Relaxed structures from a DFT study of interstitial C in Zn2SnO4 (P4122)

They can include metastable forms and reference structures, such as a clean host or a free molecule. Learned potentials proposed many of the starting structures, and made any amorphous part.

A periodic cell (CO64Sn16Zn32, charge +2), relaxed in r2SCAN with forces of up to 0.35 eV/Å left:
113
Lattice="6.133 6.133 -8.6148 6.133 -6.133 -8.6148 -6.133 6.133 -8.6148" pbc="T T T"
Zn 4.779 6.151 -23.67
O 6.075 4.571 -23.648
O 4.548 3.218 -21.618
O 4.568 6.075 -21.598
Zn 6.129 4.768 -21.533
O 7.678 3.206 -21.444
O 2.922 4.562 -19.466
Sn 7.564 3.074 -19.371
O 6.188 4.57 -19.435
O 2.971 1.622 -19.267
O 6.174 1.588 -19.302
O 9.058 1.605 -19.263
O 2.947 7.7 -19.336
Zn 4.574 4.574 -18.323
O 1.525 9.094 -17.421
O 1.581 2.933 -17.292
O 7.698 2.943 -17.299
Sn 3.045 7.609 -17.268
O 4.537 0.068 -17.166
O 7.688 0.078 -17.231
O 10.694 0.084 -17.158
Zn 0.004 1.371 -17.225
Zn 6.119 1.384 -17.228
Sn 3.06 1.458 -17.184
Sn 9.181 1.462 -17.2
O 1.604 6.175 -17.234
O 4.532 6.207 -17.21
Zn 0.016 7.47 -17.185
O 4.544 2.95 -17.127
Zn 1.54 10.702 -16.181
Zn 1.589 4.559 -16.109
O 6.085 1.547 -15.16
Zn 4.564 6.143 -15.197
O 3.15 7.728 -15.197
Zn 4.76 -0.033 -15.082
O -0.024 1.573 -15.119
O 3.234 1.6 -15.112
O 9.353 1.588 -15.138
Sn 4.742 3.044 -15.093
Sn -1.407 3.063 -15.075
Zn -1.377 6.127 -15.067
O -0.07 7.701 -15.137
Sn -1.432 9.212 -15.061
O 9.33 -1.577 -14.999
O -0.038 4.572 -15.005
O 6.051 4.592 -15.04
O 3.272 4.502 -14.846
Zn 7.692 1.546 -14.006
Zn 1.53 7.724 -13.998
Zn 1.572 1.595 -13.948
Zn 6.213 5.442 -13.314
O 4.537 -2.923 -13.014
Sn 3.025 -1.469 -12.956
O 4.558 -0.145 -12.994
O -1.552 3.205 -13
O -1.566 6.071 -12.956
O 4.512 6.301 -13.026
Zn 6.139 -1.421 -12.927
Sn 9.196 -1.419 -12.93
O 7.685 -0.059 -12.859
O 1.57 -0.048 -12.862
O 5.104 2.684 -12.887
O 7.748 3.235 -12.872
Sn -3.033 4.678 -12.927
Zn 0.003 4.765 -12.92
O 7.704 -2.905 -12.821
O 1.658 3.252 -12.792
Sn 3.045 4.873 -12.794
O 1.516 6.138 -12.837
C 4.831 3.724 -12.191
Zn -1.528 1.547 -11.865
Zn -1.54 7.713 -11.86
Zn 4.576 1.076 -11.55
O 5.591 4.067 -11.18
O 2.926 -1.564 -10.863
Sn 7.549 2.95 -10.877
Sn 7.573 -3.061 -10.752
O 6.169 -1.6 -10.805
Zn 1.37 -0.009 -10.766
O -0.036 4.55 -10.823
O -3.355 4.566 -10.848
Zn -4.538 6.231 -10.771
Zn 7.56 -0.087 -10.716
O 0.058 1.551 -10.709
Sn 1.379 3.077 -10.748
O 2.745 4.67 -10.714
Zn 1.251 6.133 -10.69
O 6.234 1.43 -10.631
O 2.928 1.594 -10.65
Zn 4.55 -1.59 -9.666
Zn -1.616 4.581 -9.662
Zn 4.235 4.585 -9.46
O 1.553 0.055 -8.657
O 1.558 2.917 -8.681
O -4.566 6.19 -8.704
O 4.549 0.053 -8.567
Zn -0.01 1.361 -8.609
Sn 3.047 1.428 -8.586
O 4.572 -3.22 -8.521
O -1.596 2.931 -8.534
O 4.534 2.924 -8.516
Zn 1.594 -1.561 -7.557
Zn 1.537 4.573 -7.524
O -0.08 1.516 -6.496
O 3.219 1.576 -6.534
Sn -1.451 3.044 -6.456
O 3.217 -1.571 -6.375
O -2.95 4.537 -6.406
O -0.071 4.534 -6.409
Zn 1.593 1.7 -5.442
O 1.703 0.065 -4.218
Zn -1.563 1.68 -3.144
O 0.117 1.498 -2.109

A periodic cell (CO64Sn16Zn32), relaxed in r2SCAN with forces of up to 0.69 eV/Å left:
113
Lattice="6.133 6.133 -8.6148 6.133 -6.133 -8.6148 -6.133 6.133 -8.6148" pbc="T T T"
Zn 4.773 6.121 -23.73
O 4.604 3.172 -21.663
Sn 3.146 4.675 -21.582
Zn 6.184 4.752 -21.585
O 4.633 6.069 -21.634
O 7.737 3.192 -21.48
O 6.14 4.54 -19.478
O 3.022 4.573 -19.536
Sn 7.496 3.032 -19.423
O 6.162 1.521 -19.337
O 2.918 1.595 -19.319
O 9.04 1.58 -19.315
O 2.958 7.737 -19.322
Zn 4.567 4.572 -18.313
O 7.696 0.059 -17.299
O 1.602 2.886 -17.257
O 7.725 2.944 -17.334
O 1.574 6.171 -17.323
O 1.595 9.057 -17.321
O 4.56 0.055 -17.201
O 10.701 0.054 -17.2
Zn 0.015 1.36 -17.243
Sn 3.067 1.433 -17.239
Zn 6.128 1.366 -17.231
Sn 9.197 1.417 -17.249
O 4.562 6.189 -17.176
Sn 3.055 7.557 -17.227
O 4.567 2.921 -17.148
Zn 1.549 4.562 -16.164
Zn 7.636 4.57 -16.125
O 3.215 1.557 -15.163
O 6.072 1.575 -15.155
O 9.359 1.571 -15.187
O -0.028 7.682 -15.173
O 3.211 7.706 -15.159
Zn 4.716 0.003 -15.117
O -0.044 1.552 -15.144
Sn -1.418 3.042 -15.059
Sn 4.682 3.059 -15.075
Zn 4.739 6.135 -15.076
Sn -1.384 9.19 -15.114
O -0.025 10.697 -15.052
O 3.221 -1.591 -14.979
O -0.066 4.557 -15.02
O 3.197 4.552 -15
O 6.048 4.567 -15.01
Zn -1.368 6.15 -15.031
Zn 7.716 1.649 -14.08
Zn 1.57 1.546 -14.013
Zn 1.564 7.682 -14.011
Zn 6.293 -1.261 -13.152
O 7.856 -0.006 -13.079
O 4.616 -2.902 -12.997
O 4.614 -0.062 -13.037
O -1.58 3.199 -13.004
O 4.549 3.196 -13.008
O -1.57 6.061 -12.984
O 4.554 6.077 -12.982
O 7.724 -2.87 -12.909
Sn 3.118 -1.439 -12.889
O 1.609 -0.065 -12.886
O 1.578 3.195 -12.851
Zn 0.003 4.743 -12.924
Sn 3.068 4.69 -12.933
Zn 6.126 4.769 -12.92
O 1.563 6.064 -12.876
O 7.709 3.225 -12.84
Zn -1.528 1.537 -11.88
Zn -1.582 7.684 -11.867
Zn 4.586 1.527 -11.844
Zn 7.721 0.149 -10.982
C 6.368 -1.3 -10.911
O 2.922 4.55 -10.861
O -3.198 4.571 -10.863
Sn 7.558 -3.069 -10.762
O 2.746 -1.574 -10.84
Zn 1.328 -0.023 -10.78
Sn 1.442 3.046 -10.791
Sn 7.566 3.108 -10.76
O 0.061 4.542 -10.833
O 6.187 4.588 -10.836
Zn 1.378 6.108 -10.777
O 6.175 -4.629 -10.709
O 0.063 1.551 -10.717
O 2.931 1.569 -10.673
O 6.212 1.618 -10.731
O 5.212 -1.117 -10.589
Zn -1.552 4.56 -9.698
Zn 4.577 4.57 -9.709
Zn 3.892 -1.569 -9.244
O 1.569 0.05 -8.657
Zn 6.114 1.296 -8.686
O 1.554 2.936 -8.712
O -4.548 6.172 -8.679
Zn -0.016 1.372 -8.619
Sn 3.034 1.48 -8.593
O 4.563 2.921 -8.558
O 4.526 -3.229 -8.502
O -1.585 2.915 -8.535
O 4.48 0.088 -8.428
Zn 1.601 4.58 -7.559
Zn -4.537 4.565 -7.546
O -0.061 1.562 -6.521
O 3.196 1.625 -6.53
Sn -1.431 3.062 -6.46
O -0.061 4.574 -6.499
O 3.189 -1.609 -6.391
O 3.261 4.547 -6.431
Zn 1.557 1.583 -5.386
Sn 3.059 -1.437 -4.322
O 1.572 -0.05 -4.274
Zn -1.557 1.56 -3.224
Zn 1.379 0.005 -2.168

A periodic cell (CO64Sn16Zn32), relaxed in r2SCAN with forces of up to 0.23 eV/Å left:
113
Lattice="6.133 6.133 -8.6148 6.133 -6.133 -8.6148 -6.133 6.133 -8.6148" pbc="T T T"
Zn 4.741 6.118 -23.693
O 6.051 4.545 -23.605
O 4.528 3.199 -21.585
Zn 6.169 4.797 -21.582
O 4.547 6.072 -21.552
O 7.716 3.166 -21.424
O 6.316 4.688 -19.573
O 2.869 4.664 -19.509
Sn 7.526 3.062 -19.351
O 6.195 1.512 -19.276
O 9.043 1.571 -19.279
O 2.942 7.703 -19.271
Zn 4.641 5.22 -18.764
O 4.659 3.367 -18.183
O 1.564 2.888 -17.276
O 7.663 2.896 -17.286
O 1.568 6.185 -17.259
O 1.559 9.038 -17.298
O 10.692 0.055 -17.164
Zn 6.16 1.135 -17.179
Sn 3.015 1.198 -17.177
Sn 9.191 1.432 -17.222
O 4.578 6.254 -17.166
Zn -0.003 7.488 -17.212
Sn 3.044 7.577 -17.185
C 4.422 2.78 -17.14
Zn 1.567 4.552 -16.144
Zn 7.685 4.569 -16.132
Zn 1.536 10.627 -16.096
O 9.342 1.566 -15.151
O -0.071 1.547 -15.108
O 3.216 1.481 -15.078
O 6.092 1.504 -15.143
Sn -1.43 3.06 -15.06
Zn -1.371 6.115 -15.051
O -0.053 7.681 -15.103
O 3.209 7.69 -15.125
O 6.084 -1.597 -14.98
Zn 4.745 -0.029 -14.983
Sn 4.728 3.057 -15.043
O -0.054 4.555 -15.006
O 3.195 4.571 -14.96
O 6.109 4.588 -14.957
Zn 4.762 6.116 -15.043
Sn -1.44 9.162 -15.029
Zn 7.698 1.549 -13.999
Zn 1.57 1.555 -13.997
Zn 1.565 7.667 -13.967
O 4.561 -2.958 -12.982
O -1.575 3.212 -12.996
O 4.562 3.179 -12.995
Sn 3.073 -1.483 -12.888
Zn 6.135 -1.423 -12.877
Sn 9.165 -1.437 -12.942
O 1.623 -0.059 -12.889
O 4.577 -0.108 -12.913
O 7.671 -0.063 -12.893
Sn -3.069 4.697 -12.907
Sn 3.07 4.683 -12.907
Zn 6.131 4.739 -12.9
Zn 0.001 4.759 -12.912
O -1.57 6.071 -12.949
O 4.563 6.058 -12.936
O 7.707 -2.947 -12.804
O 1.581 3.193 -12.819
O 7.72 3.183 -12.824
O 1.571 6.056 -12.844
Zn -1.559 1.597 -11.851
Zn 4.578 1.536 -11.84
Zn -1.594 7.69 -11.781
Zn 4.566 7.679 -11.813
O 2.949 -1.619 -10.821
O 6.204 -1.597 -10.787
Zn 1.498 0.036 -10.789
Zn 7.484 -0.007 -10.769
Sn 7.568 3.05 -10.758
Sn 1.438 3.055 -10.756
O -3.207 4.525 -10.839
O 2.941 4.531 -10.835
O 6.184 4.54 -10.81
O 0.07 4.55 -10.818
Zn 1.407 6.117 -10.773
O 6.175 -4.562 -10.683
Sn 7.604 -3.083 -10.718
O 0.059 1.551 -10.702
O 2.942 1.572 -10.66
O 6.191 1.553 -10.702
O -3.287 7.608 -10.702
Zn 4.591 -1.579 -9.672
Zn -1.551 4.483 -9.712
Zn 4.58 4.555 -9.656
O 1.576 0.052 -8.654
O 1.58 2.906 -8.685
O 1.618 6.123 -8.654
Zn 6.113 -4.743 -8.605
Zn 0.028 1.398 -8.572
Sn 3.075 1.42 -8.58
O -4.652 6.085 -8.639
O 4.538 -3.214 -8.507
O 4.57 0.044 -8.541
O -1.581 2.906 -8.497
O 4.556 2.91 -8.492
O -1.537 6.004 -8.493
Zn 1.555 4.526 -7.503
O -0.057 1.551 -6.483
O 3.196 1.557 -6.512
O 3.209 -1.588 -6.361
Sn -1.431 3.05 -6.433
O 3.211 4.536 -6.373
O -2.945 4.508 -6.345
Zn 1.549 1.541 -5.342
O 1.557 -0.083 -4.243
Zn 1.321 -0.005 -2.175

A periodic cell (CO64Sn16Zn32, charge +1, atomic moments summing to 0.8 μB), relaxed in r2SCAN with forces of up to 0.27 eV/Å left:
113
Lattice="6.133 6.133 -8.6148 6.133 -6.133 -8.6148 -6.133 6.133 -8.6148" pbc="T T T"
O 6.109 4.562 -23.557
Zn 4.868 6.225 -23.41
O 4.535 3.206 -21.645
O 7.709 3.201 -21.468
Zn 6.14 4.703 -21.497
O 4.563 6.061 -21.483
O 2.919 4.557 -19.49
O 6.185 1.568 -19.351
Sn 7.552 3.072 -19.412
O 6.188 4.564 -19.437
O 2.932 1.586 -19.335
O 9.034 1.597 -19.325
O 2.918 7.706 -19.312
Zn 4.56 4.596 -18.32
O 1.619 0.122 -17.286
O 7.67 0.072 -17.304
Zn 6.118 1.376 -17.254
Sn 3.129 1.455 -17.274
O 1.654 2.997 -17.344
O 7.696 2.964 -17.325
O 1.549 6.217 -17.308
O 1.567 9.09 -17.342
O 4.586 0.052 -17.199
Sn 9.119 1.503 -17.248
O 4.594 2.937 -17.167
O 4.541 6.207 -17.191
Sn 3.047 7.591 -17.237
Zn 0.184 1.649 -17.14
Zn 1.549 4.625 -16.168
O 9.396 1.519 -15.187
O 3.232 1.586 -15.193
O -0.072 7.717 -15.159
O 3.196 7.722 -15.173
Zn 4.769 -0.002 -15.103
O -0.035 1.623 -15.111
O 6.09 1.574 -15.15
Sn -1.453 3.099 -15.075
Sn 4.713 3.073 -15.094
O -0.079 4.587 -15.057
Zn -1.389 6.161 -15.092
Zn 4.739 6.15 -15.093
Sn -1.427 9.231 -15.102
O 3.212 -1.572 -15.009
O 9.382 -1.511 -15.031
O 3.204 4.563 -15.045
O 6.064 4.587 -15.031
Zn 1.623 1.555 -14.001
Zn 7.695 1.553 -14.012
Zn 1.544 7.704 -14.028
O 4.557 -2.932 -13.017
O 4.563 -0.071 -13.009
O -1.601 3.212 -13.02
O 4.526 3.209 -13.027
Sn 3.017 4.702 -13.005
Zn 6.122 4.783 -12.963
O -1.585 6.081 -13.009
O 4.531 6.071 -12.986
O 7.7 -2.926 -12.869
Sn 3.063 -1.443 -12.941
Zn 6.127 -1.376 -12.939
Sn 9.188 -1.443 -12.941
O 1.568 -0.061 -12.881
O 7.7 -0.061 -12.891
O 1.533 3.2 -12.894
O 7.724 3.2 -12.873
Zn -0.026 4.768 -12.944
O 1.534 6.081 -12.912
Zn 4.567 1.53 -11.9
Zn -1.558 7.694 -11.881
Zn 4.571 7.686 -11.852
Zn -1.574 1.595 -11.822
O 2.842 4.515 -10.962
O 2.923 -1.576 -10.865
O 6.2 4.532 -10.902
O -3.22 4.568 -10.869
O 0.032 4.565 -10.856
Sn 7.577 -3.067 -10.81
O 6.19 -1.575 -10.837
Zn 1.377 -0.006 -10.792
Zn 7.503 -0.005 -10.786
Sn 1.384 3.047 -10.817
Sn 7.585 3.05 -10.804
Zn 1.353 6.129 -10.806
O 6.177 -4.562 -10.656
O 0.045 1.546 -10.723
O 2.932 1.598 -10.712
O 6.175 1.575 -10.748
Zn 4.512 4.111 -10.083
Zn 4.571 -1.557 -9.718
Zn -1.569 4.571 -9.709
C 4.357 5.866 -9
O 1.542 0.068 -8.697
O 1.579 2.939 -8.738
O 4.539 0.042 -8.575
Zn -0.021 1.385 -8.627
Sn 3.041 1.422 -8.634
Zn 6.115 1.364 -8.641
O 4.561 2.873 -8.569
O 4.584 -3.253 -8.538
O -1.584 2.932 -8.546
O 5.328 5.854 -8.298
Zn 1.531 -1.521 -7.553
Zn -4.573 4.606 -7.551
Zn 1.553 4.573 -7.564
O 3.198 1.609 -6.57
O -0.064 1.567 -6.533
Sn -1.432 3.071 -6.475
O 3.179 -1.578 -6.401
O -0.05 4.565 -6.422
Zn 1.554 1.561 -5.409
Sn 3.045 -1.415 -4.322
O 1.55 -0.039 -4.253
Zn 1.361 0 -2.13

A periodic cell (CO64Sn16Zn32, charge +4), relaxed in HSE06 with forces of up to 0.18 eV/Å left:
113
Lattice="6.133 6.133 -8.6148 6.133 -6.133 -8.6148 -6.133 6.133 -8.6148" pbc="T T T"
Zn 4.757 6.116 -23.691
O 4.493 3.163 -21.609
O 4.539 6.035 -21.586
O 7.703 3.19 -21.468
Zn 6.135 4.757 -21.534
O 2.82 4.64 -19.474
Sn 7.5 3.028 -19.412
O 6.156 4.546 -19.441
O 6.187 1.531 -19.318
O 2.941 1.6 -19.276
O 9.078 1.629 -19.277
Sn 1.506 3.05 -19.338
O 2.973 7.766 -19.282
Zn 4.563 4.562 -18.296
O 1.076 5.917 -17.389
O 1.57 0.075 -17.291
O 7.675 0.064 -17.303
O 1.602 2.905 -17.299
O 7.758 2.951 -17.342
Sn 3.22 7.755 -17.274
O 1.658 9.088 -17.335
O 10.682 0.041 -17.157
O 4.563 0.079 -17.172
Zn -0.008 1.345 -17.209
Sn 3.081 1.421 -17.207
Zn 6.123 1.391 -17.226
Sn 9.168 1.383 -17.214
O 4.481 6.223 -17.206
Zn 0.064 7.933 -17.188
O 4.532 2.941 -17.13
Zn 7.687 4.554 -16.122
Zn 1.57 4.257 -15.895
O 9.324 1.55 -15.153
O 3.209 1.589 -15.153
O -0.066 7.692 -15.184
O 3.187 7.734 -15.237
Zn 4.728 0.018 -15.086
O -0.069 1.559 -15.105
O 6.056 1.571 -15.138
Sn 4.709 3.066 -15.067
Zn 4.72 6.136 -15.077
O 3.22 -1.583 -14.99
Sn -1.464 3.018 -15.019
O -0.097 4.526 -14.988
O 3.221 4.553 -14.962
O 6.052 4.583 -15.041
Sn -1.451 9.185 -15.027
O -0.082 10.662 -15.022
Zn -1.324 6.137 -14.941
Zn 7.677 1.603 -14.054
Zn 1.563 1.535 -13.983
Zn 1.569 7.671 -13.988
Zn 6.156 -1.361 -13.1
O 4.572 -2.902 -13.002
Sn 9.197 -1.465 -12.953
O 7.693 -0.082 -12.955
O -1.601 3.194 -12.985
O 4.576 3.209 -13.004
O 4.563 6.078 -12.983
Sn 3.054 -1.442 -12.949
O 1.573 -0.079 -12.872
O 4.599 -0.111 -12.913
Sn -3.06 4.711 -12.926
Zn 0.015 4.722 -12.888
Sn 3.09 4.692 -12.893
Zn 6.134 4.778 -12.949
O 1.585 6.05 -12.881
O -1.554 6.053 -12.94
O 7.62 -2.864 -12.767
O 1.612 3.19 -12.831
O 7.725 3.221 -12.845
Zn -1.466 1.543 -11.887
Zn 4.568 7.684 -11.853
Zn 4.607 1.56 -11.85
Zn -1.556 7.658 -11.814
Zn 7.766 0.23 -11.049
O 2.803 -1.57 -10.912
O -3.195 4.575 -10.865
Zn 1.365 -0.018 -10.777
Sn 1.444 3.062 -10.79
Sn 7.585 3.153 -10.808
O 0.085 4.546 -10.837
O 2.928 4.543 -10.848
O 6.199 4.594 -10.812
Zn 1.387 6.12 -10.781
O 6.195 -4.461 -10.7
O 0.097 1.549 -10.688
O 6.289 1.577 -10.679
O 2.984 1.586 -10.627
O 6.088 -1.481 -10.243
Zn 4.091 -1.979 -9.672
Zn -1.518 4.646 -9.722
Zn 4.561 4.621 -9.719
C 6.106 -0.649 -9.255
O 4.974 -0.267 -8.79
O 1.675 0.056 -8.658
O 1.548 2.958 -8.713
Zn 0.031 1.35 -8.604
Sn 2.986 1.558 -8.597
O 4.549 -3.309 -8.456
O 4.541 2.901 -8.517
O -1.489 3.007 -8.522
Zn 1.54 4.607 -7.564
Zn -4.569 4.657 -7.487
O 3.258 1.497 -6.587
O -0.069 1.569 -6.533
O -0.079 4.577 -6.459
O 3.248 -1.565 -6.381
Sn -1.416 3.078 -6.448
O 3.175 4.477 -6.375
Zn 1.518 1.538 -5.367
O 1.581 -0.051 -4.242
Zn 1.369 0.039 -2.156

A periodic cell (CO64Sn16Zn32, charge +3, net moment 1 μB), relaxed in HSE06 with forces of up to 0.22 eV/Å left:
113
Lattice="6.133 6.133 -8.6148 6.133 -6.133 -8.6148 -6.133 6.133 -8.6148" pbc="T T T"
Zn 4.757 6.116 -23.69
O 4.497 3.166 -21.608
O 4.538 6.038 -21.59
O 7.704 3.191 -21.468
Zn 6.134 4.758 -21.536
O 2.828 4.644 -19.467
Sn 7.499 3.024 -19.415
O 6.153 4.542 -19.448
O 6.184 1.526 -19.317
O 2.942 1.604 -19.276
O 9.078 1.626 -19.279
O 2.982 7.785 -19.305
Zn 4.571 4.564 -18.289
O 1.047 5.867 -17.373
O 1.568 0.083 -17.292
O 7.674 0.059 -17.301
O 1.599 2.906 -17.301
O 7.755 2.95 -17.344
Sn 3.201 7.731 -17.263
O 1.649 9.125 -17.339
O 10.678 0.039 -17.158
O 4.561 0.077 -17.173
Zn -0.011 1.345 -17.211
Sn 3.08 1.425 -17.208
Zn 6.122 1.387 -17.225
Sn 9.165 1.383 -17.214
O 4.519 6.215 -17.197
Zn 0.081 7.933 -17.188
O 4.537 2.936 -17.126
Zn 7.682 4.559 -16.125
Zn 1.568 4.268 -15.901
O 9.319 1.55 -15.153
O 3.205 1.588 -15.154
O -0.059 7.691 -15.186
O 3.201 7.732 -15.204
Zn 4.727 0.016 -15.086
O -0.071 1.561 -15.108
O 6.058 1.569 -15.138
Sn 4.705 3.064 -15.064
Zn 4.733 6.141 -15.077
O 3.222 -1.575 -14.991
Sn -1.468 3.02 -15.018
O -0.098 4.526 -14.983
O 3.221 4.554 -14.964
O 6.055 4.579 -15.034
Sn -1.446 9.19 -15.028
O -0.078 10.671 -15.016
Zn -1.321 6.141 -14.949
Zn 1.561 1.539 -13.983
Zn 7.676 1.606 -14.044
Zn 1.576 7.673 -13.989
Zn 6.158 -1.357 -13.093
O 4.581 -2.893 -12.996
Sn 3.055 -1.44 -12.954
O -1.598 3.2 -12.988
O 4.575 3.208 -13.004
O 4.566 6.08 -12.982
Sn 9.195 -1.466 -12.949
O 1.571 -0.077 -12.875
O 4.597 -0.104 -12.92
O 7.694 -0.076 -12.946
Sn -3.06 4.711 -12.928
Zn 0.011 4.722 -12.887
Sn 3.093 4.692 -12.898
Zn 6.138 4.78 -12.947
O 1.585 6.049 -12.877
O -1.554 6.058 -12.946
O 7.622 -2.862 -12.768
O 1.608 3.195 -12.833
O 7.72 3.229 -12.847
Zn -1.476 1.549 -11.885
Zn 4.572 7.689 -11.857
Zn 4.616 1.559 -11.845
Zn -1.558 7.662 -11.818
Zn 7.78 0.235 -11.033
O 2.794 -1.569 -10.918
O 2.928 4.546 -10.851
O -3.191 4.594 -10.869
Zn 1.356 -0.018 -10.777
Sn 1.445 3.057 -10.787
Sn 7.592 3.163 -10.805
O 0.084 4.544 -10.834
O 6.195 4.603 -10.823
Zn 1.384 6.116 -10.78
O 6.196 -4.463 -10.701
Sn 7.638 -3.074 -10.728
O 0.094 1.549 -10.697
O 6.294 1.575 -10.67
O 2.984 1.585 -10.646
O 6.067 -1.488 -10.263
Zn 4.07 -1.989 -9.672
Zn -1.524 4.629 -9.715
Zn 4.565 4.612 -9.718
C 6.082 -0.686 -9.25
O 4.951 -0.309 -8.78
O 1.669 0.052 -8.664
O 1.555 2.951 -8.711
Zn 0.031 1.355 -8.604
Sn 2.999 1.548 -8.607
O 4.548 -3.313 -8.455
O 4.553 2.909 -8.516
O -1.5 2.993 -8.524
Zn 1.54 4.596 -7.562
Zn -4.569 4.652 -7.495
O 3.262 1.503 -6.582
O -0.055 1.574 -6.527
Sn -1.418 3.074 -6.45
O -0.078 4.579 -6.456
O 3.245 -1.561 -6.385
O 3.174 4.485 -6.374
Zn 1.532 1.547 -5.372
O 1.585 -0.044 -4.246
Zn 1.372 0.04 -2.16

A periodic cell (CO64Sn16Zn32, charge +2), relaxed in HSE06 with forces of up to 0.34 eV/Å left:
113
Lattice="6.133 6.133 -8.6148 6.133 -6.133 -8.6148 -6.133 6.133 -8.6148" pbc="T T T"
Zn 4.714 6.12 -23.68
O 6.039 4.549 -23.612
O 4.529 3.169 -21.629
Zn 6.149 4.742 -21.573
O 4.557 6.051 -21.567
O 7.776 3.186 -21.475
Sn 3.069 4.678 -21.532
Zn 4.59 7.673 -20.445
O 6.258 4.498 -19.555
O 2.962 4.489 -19.472
O 6.199 1.556 -19.357
Sn 7.613 3.018 -19.443
O 2.902 1.507 -19.307
O 9.064 1.543 -19.293
O 2.969 7.716 -19.205
Zn 4.637 4.157 -18.537
O 7.719 2.929 -17.374
O 7.679 0.081 -17.286
Zn 6.088 1.318 -17.254
O 1.588 2.876 -17.318
O 1.559 9.094 -17.287
O 4.533 -0.036 -17.155
O 10.66 0.069 -17.163
Sn 3.011 1.3 -17.237
Sn 9.178 1.436 -17.221
O 4.498 2.671 -17.154
O 1.657 6.209 -17.23
Zn 0 7.486 -17.217
Sn 3.01 7.688 -17.151
C 5.126 5.184 -16.906
O 4.692 6.387 -16.826
Zn 1.514 4.528 -16.165
Zn 1.522 10.717 -16.097
O 5.718 4.791 -15.811
O 3.138 1.501 -15.153
O 9.298 1.579 -15.164
O -0.102 1.547 -15.123
O 6.046 1.663 -15.112
Sn -1.459 3.037 -15.068
Sn 4.542 2.984 -15.122
Zn -1.389 6.119 -15.074
O -0.072 7.685 -15.133
O 3.218 7.779 -15.113
Sn -1.447 9.178 -15.064
O 9.339 -1.593 -14.972
O 3.194 -1.543 -14.955
O 6.092 -1.493 -14.999
Zn 4.765 0.03 -15.048
O -0.095 4.537 -15.022
O 3.169 4.508 -14.983
Zn 4.761 6.467 -14.693
Zn 1.498 1.519 -13.988
Zn 7.673 1.543 -13.976
Zn 1.52 7.689 -13.979
O 4.616 3.264 -13.086
O 4.571 -2.895 -12.991
O 4.578 -0.051 -12.956
O -1.633 3.186 -13.016
O -1.626 6.031 -12.991
Sn 3.076 -1.414 -12.89
Zn 6.152 -1.363 -12.87
Zn -0.04 4.736 -12.924
Sn 3.022 4.667 -12.933
O 1.555 6.042 -12.891
O 4.548 6.033 -12.862
O 7.72 -2.93 -12.805
O 1.575 -0.067 -12.838
O 7.729 -0.066 -12.825
O 1.585 3.175 -12.843
O 7.649 3.205 -12.815
Zn 6.06 4.691 -12.704
Zn -1.568 7.643 -11.866
Zn 4.616 1.554 -11.829
O -3.226 4.535 -10.877
O 2.937 4.538 -10.884
Sn 7.587 -3.097 -10.753
O 2.948 -1.598 -10.841
O 6.252 -1.571 -10.778
Zn 1.342 -0.005 -10.766
Sn 1.458 3.06 -10.798
O 0.071 4.539 -10.844
Zn 1.378 6.109 -10.773
O 6.202 -4.576 -10.711
Zn 7.575 -0.013 -10.727
O 0.065 1.583 -10.652
O 2.962 1.609 -10.691
O 6.233 1.554 -10.689
Sn 7.587 3.048 -10.74
O 6.2 4.53 -10.737
Zn 4.61 -1.573 -9.699
Zn -1.555 4.553 -9.734
Zn 4.546 4.58 -9.647
O 1.576 0.146 -8.69
O 1.641 2.987 -8.722
O -4.635 6.145 -8.667
Zn 6.1 -4.754 -8.608
O 4.561 0.052 -8.564
Sn 3.119 1.467 -8.641
O 4.524 -3.21 -8.515
Zn 0.129 1.658 -8.526
O -1.576 2.931 -8.483
O 4.574 2.927 -8.511
Zn 1.844 -1.542 -7.8
Zn 1.58 4.618 -7.519
O 3.206 1.565 -6.57
O 3.17 -1.612 -6.388
O -0.022 1.717 -6.446
Sn -1.429 3.193 -6.431
Zn 1.616 1.573 -5.341
Sn 3.016 -1.466 -4.329
O 1.472 -0.143 -4.327
Zn -1.557 1.623 -3.168
Zn 1.364 -0.015 -2.158
